Crystal & Case & Functional & Remark & Shortest distance from the molecule's H to the surface's Ru [Å] & sum of the Bader net atomic charges over the adsorbed molecule [e] \\
\hline
H-terminated Ru(0001) with one H atom in every fcc hollow & (cyclopentadienyl)tris(dimethylamido)hafnium adsorbed, 1.01 nm² cell & r2SCAN+rVV10 & a lower, reacted state exists & 2.90 & 0.10 \\